First-principles data

Crystal & Symmetry & Functional & Result \\
\hline
InLuYZn & I-4m2 & optB88-vdW & density of states within about 0.4 eV of the Fermi level 0.665 states/eV per atom \\
LaPdPt4 & P-6m2 & PET-MAD-S 1.6 (machine-learned potential) & bulk modulus 165 GPa \\